## surface reaction Al(C$_2$H$_5$)Cl_ads → AlCl_ads + C$_2$H$_5$_ads at the Al/Sc-terminated (111) surface of Al$_3$Sc
rev-vdW-DF2 results
remark: this method puts whole depositions too far uphill
ΔE of reaction with adsorbates at infinite separation: 0.33 eV

## CH$_3$CH(ads) → CH$_2$CH(ads) + H(ads) on Si-terminated PtSi(011) (axes b < a < c)
r²SCAN+rVV10//rev-vdW-DF2 results
remark: not checked against measurements
ΔE of reaction with adsorbates at infinite separation: -0.64 eV

## reaction CH$_2$C(O)O* + O* → CHC(O)O* + OH* on the Rh(211) surface
RPBE//rev-vdW-DF2 results
remark: not checked against measurements
ΔE of reaction with adsorbates at infinite separation: 0.06 eV

## bare copper (110) facet, etch step XeF2(g) → F (on 2 Cu) + XeF (on 2 Cu) (XeF2 breaking its Xe-F bond), 1.08 nm² supercell
RPBE//r²SCAN+rVV10 results
remark: not checked against measurements
reaction energy with the separated reactants as the zero of energy: -1.79 eV

## Si0.5Ge0.5(100)-(2×1), with one H on each dimer atom, etch step H(g) → H (on its neighbour Si), with the surface's Ge-Si parted (the first reaction of H• near the Ge-Si back bond of (*Si)2GeH2; once the site has reacted with 1 H2), at a site where one Si atom starts bonded to Si at 2.36, Ge at 2.38, Ge at 2.39, Ge at 2.40 Å, 1.22 nm² cell
HSE06-D3(BJ)//r²SCAN+rVV10 with a ωB97M-V cluster correction results
remark: not checked against measurements; one random arrangement of the alloy
reaction energy with the separated reactants as the zero of energy: -1.00 eV

## dissociation of adsorbed SiCl$_3$CH$_2$CHCH$_2$ into adsorbed SiCl$_2$CH$_2$CHCH$_2$ and an adsorbed Cl atom on Ni-terminated δ-Ni$_2$Si(100) (axes b < a < c)
optB88-vdW//rev-vdW-DF2 results
remark: not checked against measurements
ΔE of reaction with adsorbates at infinite separation: -1.11 eV

## a-Si$_3$N$_4$ with an areal density of 4.3 per nm² for NH$_2$ and 4.3 per nm² for NH, reaction [C5H7O2]* + HfCp(OMe)3 → OMe* + [C5H7O2]Hf(C5H5)(OMe)2 (HfCp(OMe)3 = (cyclopentadienyl)trimethoxohafnium) at a full inhibitor layer of acetylacetone (enol) (bound by Hacac + NH2* → C5H7O2* + NH3; 3.4 per nm²), less one molecule per cell,, surface cell area 1.16 nm²
optB88-vdW//r²SCAN+rVV10 results
remark: not checked against measurements; its edge-sharing tetrahedra may be unusually reactive; one patch of a glass that a learned potential made; the slab has a lower form
E(adsorbed products) − E(separated reactants): -2.01 eV
reaction energy to the fully separated products, referenced to the separated reactants: -0.44 eV

## fluorinated α-Al$_2$O$_3$(0001), θ(F) = 15.3 nm⁻², ligand transfer F* + SiHCl(CH3)2 → Cl* + SiHF(CH3)2, which hands Cl to a top Al atom (originally bonded to 3 O and 3 F), 1.37 nm² supercell
RPBE//r²SCAN+rVV10 results
remark: not checked against measurements; a surface atom is also pulled from its site; the product has a lower form
energy of the separated products relative to the separated reactants: 1.63 eV
product desorption energy: 0.12 eV

## dissociation of adsorbed Al(N(CH$_3$)$_2$)3Cl into adsorbed Al(N(CH$_3$)$_2$)3 and Cl on Al-terminated Al$_3$Ta(110)
RPBE//rev-vdW-DF2 results
remark: this method puts whole depositions too far uphill
ΔE of reaction with adsorbates at infinite separation: -0.52 eV

## reaction MoCp2(NH)* + H* → MoCp(NH)* + CpH* on Mo/N-terminated β-Mo2N(001)
optB88-vdW//rev-vdW-DF2 results
remark: this method puts whole depositions too far uphill; the program warned about an electronic state
ΔE of reaction with adsorbates at infinite separation: -1.08 eV

## amorphous SiO$_2$ with 4.1 OH/nm², reaction O-H* + O-HfBr3* → (O)2HfBr2* + HBr (later ligand exchange; following O-H* + HfBr4 → O-HfBr3* + HBr; the grafted Hf is bonded to one O and one OH of the surface), 1.45 nm² supercell
r²SCAN+rVV10 results
remark: not checked against measurements; one patch of a glass that a learned potential made
overall reaction energy, products separated: 0.90 eV
ΔE$_{rxn}$ (separated products, best site found): 0.82 eV
ΔE$_{rxn}$ (adsorbed products, before desorption): 0.46 eV
desorption energy of the gaseous product: 0.44 eV

## reaction WCp2* + O* → W(Cp)* + cyclo[CH(O)CHCHCHCH]* on W(110)
rev-vdW-DF2 results
remark: this method puts whole depositions too far uphill
ΔE of reaction with adsorbates at infinite separation: 1.63 eV

## decomposition of surface-bound MoO$_2$Cl$_2$ to surface-bound MoOCl$_2$ and oxygen adatom on Mo(111)
r²SCAN+rVV10//rev-vdW-DF2 results
remark: this method puts whole depositions too far uphill
ΔE of reaction with adsorbates at infinite separation: -0.16 eV

## hydroxylated m-ZrO$_2$(-111) with 4.5 × 10¹⁴ bridging OH/cm², reaction [C4H8O]H* + Ru(EtCp)2 → [C4H8O]Ru(EtCp)* + EtCpH (Ru(EtCp)2 = bis(ethylcyclopentadienyl)ruthenium) at a full inhibitor layer of butanal (bound by butanal + H* → C4H9O*; 3.0 per nm²), surface cell area 1.33 nm²
optB88-vdW//r²SCAN+rVV10 results
remark: not checked against measurements; the separated products may be too high
reaction energy to the fully separated products, referenced to the separated reactants: 1.20 eV

## dissociation step *CH$_3$CH(C)NCHCNC → *CH$_3$CH(C)NCHC + *CN on the (111) facet of Ni
r²SCAN+rVV10//rev-vdW-DF2 results
remark: not checked against measurements
ΔE of reaction with adsorbates at infinite separation: -0.40 eV

## low-k organosilicate glass (SiCOH) with a 1:1 CH3:Si ratio (Si$_{22}$C$_{22}$O$_{33}$H$_{66}$ supercell), reaction Si-CH3 + HF → Si-F + CH4 of one molecule with one Si-CH3 bond, one site picked for a low-lying TS, d(Si–C) = 1.85 Å, attacked Si bound to 2 O + 2 C, leaving C to 3 H + 1 Si, ∠Si–C–X = 111°, 111°, 113°
rev-vdW-DF2 on r²SCAN+rVV10 geometries results
remark: the same calculation in r2SCAN+rVV10 missed its lab check on reaction energies; the glass is a bond-switching model
overall reaction energy from the separated molecule and glass to the reacted glass and gaseous by-product (negative if exothermic): -1.51 eV

## dissociation step *CH$_3$C(O)$_2$CHC(CH$_3$)O → *CH$_3$C(CH)O + *CH$_3$C(O)O on the (0001) facet of Ru
optB88-vdW//rev-vdW-DF2 results
remark: not checked against measurements
ΔE of reaction with adsorbates at infinite separation: -1.13 eV

## the reaction SiI3CH2CHCH2* → SiI2CH2CHCH2* + I* on Co/Si-terminated CoSi(100)
rev-vdW-DF2 results
remark: not checked against measurements; a pose with a barely broken bond is lower
ΔE of reaction with adsorbates at infinite separation: -1.48 eV

## methyl-terminated OSG (SiCOH) with Me/Si ≈ 0.33 (Si$_{30}$C$_{10}$O$_{55}$H$_{30}$ cell), reaction Si-CH3 + H2O → Si-OH + CH4 of one molecule with one Si-CH3 bond, one site picked for a low-lying TS, d(Si–C) = 1.83 Å, attacked Si bound to 3 O + 1 C, leaving C to 3 H + 1 Si, ∠Si–C–X = 109°, 111°, 113°
rev-vdW-DF2 on r²SCAN+rVV10 geometries results
remark: the same calculation in r2SCAN+rVV10 missed its lab check on reaction energies; the glass is a bond-switching model
overall reaction energy from the separated molecule and glass to the reacted glass and gaseous by-product (negative if exothermic): -1.17 eV

## the reaction cyclo[C(CCH3)CCCHCH]* → cyclo[C(CCH2)CCCHCH]* + H* on Ni/Si-terminated NiSi(111)
r²SCAN+rVV10//rev-vdW-DF2 results
remark: not checked against measurements
ΔE of reaction with adsorbates at infinite separation: 0.01 eV

## the reaction cyclo[CH(SiH)CHCHCHCH]* → (Cp)* + SiH* on Si-terminated Mo3Si(110)
r²SCAN+rVV10//rev-vdW-DF2 results
remark: not checked against measurements
ΔE of reaction with adsorbates at infinite separation: -0.20 eV

## reaction Ta(HBr)N* → TaN* + HBr* on N-terminated ε-TaN(10-11)
rev-vdW-DF2 results
remark: this method puts whole depositions too far uphill
ΔE of reaction with adsorbates at infinite separation: -0.22 eV

## amorphous fluorinated silicon oxide (SiOF) with 7 at.% fluorine (simulation cell Si$_{36}$F$_8$O$_{68}$), reaction Si-O + H2 → Si-H + H-O of one molecule with one Si-O bond, at a typical Si–O–Si linkage of 128°, breaking bond 1.62 Å, target Si bonded to 4 O, leaving O to 2 Si
r²SCAN on r²SCAN+rVV10 geometries results
remark: the same calculation in r2SCAN+rVV10 missed its lab check on reaction energies; the glass is a bond-switching model
energy of reaction from the separated gas molecule and glass, negative when energetically favored: 1.33 eV

## (100) silicon with a 2×1 dimer reconstruction and every dimer atom singly F-terminated, etch step (*Si)CF3 + F2(g) → *SiF + CF4(g) (F2 breaking the last C-Si back bond; once the site has reacted with 2 F2; C in place of the reacting Si atom), cell area 1.18 nm²
rev-vdW-DF2//r²SCAN+rVV10 results
remark: not checked against measurements; may include the relief of strain in an etched pit
E$_{rxn}$ (non-interacting products minus non-interacting reactants): -6.29 eV

## dissociation step SiO(a) → O(a) + Si(a) on TiAl(110) (γ phase, Al termination)
r²SCAN+rVV10//rev-vdW-DF2 results
remark: not checked against measurements; the slab's lower magnetic state isn't used
ΔE of reaction with adsorbates at infinite separation: -0.70 eV

## the reaction Cu(hfac)(cod)* + H* → Cu(cod)* + Hhfac* on Al-terminated θ-CuAl2(001), Hhfac: hexafluoroacetylacetone (enol), cod: 1,5-cyclooctadiene, hfac: hexafluoroacetylacetonate
r²SCAN+rVV10//rev-vdW-DF2 results
remark: this method puts whole depositions too far uphill; a bond is so stretched that an adsorbate may be little more than its pieces
ΔE of reaction with adsorbates at infinite separation: -1.12 eV

## reaction TiF* + H* → Ti* + HF* on Si/Ti-terminated C54-TiSi2(131) (axes a < b < c)
RPBE//rev-vdW-DF2 results
remark: this method puts whole depositions too far uphill
ΔE of reaction with adsorbates at infinite separation: 1.86 eV

## amorphous InGaZnO4 with 6.9 OH per nm², reaction O-H* + HfCl4 → O-HfCl3* + HCl at a full inhibitor layer of (dimethylamino)trimethylsilane (bound by SiMe3(NMe2) + H* → SiC3H9* + C2H7N; 3.4 per nm²), 1.16 nm² cell
rev-vdW-DF2//r²SCAN+rVV10 results
remark: not checked against measurements; a product has no bond to the surface, and might desorb; a surface atom is drawn up, over an unknown barrier; one patch of a glass that a learned potential made; the slab has a lower form
reaction energy to the fully separated products, referenced to the separated reactants: 0.88 eV

## amorphous HfO$_2$ with 6.7 OH/nm², reaction O-H* + Hf(NMe2)4 → O-Hf(NMe2)3* + HNMe2 (Hf(NMe2)4 = tetrakis(dimethylamido)hafnium) at a full inhibitor layer of ethanol (bound by EtOH + OH* → C2H5O* + H2O; 5.9 per nm²), less one molecule per cell,, surface cell area 1.19 nm²
r²SCAN+rVV10 results
remark: not checked against measurements; one patch of a glass that a learned potential made
E(adsorbed products) − E(separated reactants): -0.39 eV

## surface-fluorinated β-Ga$_2$O$_3$(010), 11.6 F nm⁻², ligand transfer F* + HI → I* + HF, which hands I to a top Ga atom (originally bonded to 3 F and 2 O), 1.37 nm² supercell
r²SCAN+rVV10 results
remark: not checked against measurements; the ligand ends on another atom; the surface is metastable, as it has a lower form
energy of the separated products relative to the separated reactants: -0.55 eV
product desorption energy: 0.79 eV

## the reaction Nb(CH3)3Cl2* + H* → Nb(CH3)3Cl* + HCl* on Si-terminated NbSi2(10-12)
RPBE//rev-vdW-DF2 results
remark: this method puts whole depositions too far uphill
ΔE of reaction with adsorbates at infinite separation: 0.43 eV

## CH$_3$CO* → CH$_2$CO* + H* on Ir(111) precovered with 15.5 Zn/nm², supercell area of 1.03 nm²
rev-vdW-DF2 results
remark: not checked against measurements
ΔE of reaction with adsorbates at infinite separation: 1.11 eV